Calculated properties

r²SCAN gives a C dangling bond (backed by three Si, a C adatom over a second-layer C) near the interface of SiO2 on the polar faces of 4H-SiC (model 2) (0.5 Å into the amorphous SiO2 from interface 1, the Si face, (0001), of 4H-SiC against SiO2, total charge 0, reaction: C• + H2 → C-H + H) (remark: one path at one site in one model; the same calculation in HSE06 missed its lab check) a ΔE(∞), reactants and products each at infinite separation of 0.06 eV. RPBE predicts that a threefold-coordinated Si atom (O_3≡Si•) near the interface of SiO₂ on Si(001) (model 2) (2.6 Å into the amorphous SiO2 from interface 1, total charge 0, reaction: Si• + HF → Si-F + H) (remark: one path at one site in one model; not checked against measurements) has a ΔE(∞), reactants and products each at infinite separation of -0.62 eV. HSE predicts that a near-interface Ga dangling bond with three N back-bonds at Si₃N₄ on both polar faces of Al₀.₂₅Ga₀.₇₅N (0.6 Å into the Al0.25Ga0.75N from interface 1, the metal face, (0001), of Al0.25Ga0.75N against Si3N4, total charge 0, reaction: Ga• + HF → Ga-F + H) (remark: one path at one site in one model; a carrier stays in the bands, so the reacting atoms have another charge; not checked against measurements) has a ΔE(∞), reactants and products each at infinite separation of -0.19 eV. RPBE gives a trivalent silicon defect bonded to three Si atoms near the interface of HfO₂/SiO₂ on Si(001) (0.6 Å into the Si from interface 4, the lower (001) face of Si against SiO2, total charge 0, reaction: Si• + H2 → Si-H + H) (remark: one path at one site in one model; an end point may not be fully relaxed; the same calculation in HSE06 missed its lab check) a ΔE(∞), reactants and products each at infinite separation of 1.50 eV.